DFT results

At the r2SCAN+rVV10 level, the band of the rock of CH3 bonded to N (the 2nd highest in wavenumber of 3 such; 3 modes per cell) at the reacting site after the step O-H* + HfCp(NMe2)3 → O-Hf(NMe2)3* + CpH on α-cristobalite SiO2(101) surface with 4.9 single silanol groups per nm² (computational cell 1.6 nm² in area) (remark: such values missed their lab check in r2SCAN+rVV10; the product may have lower forms) shows a harmonic wavenumber of the lowest mode in the band of 1150 cm⁻¹ and a harmonic wave number of the uppermost mode in the band of 1159 cm⁻¹.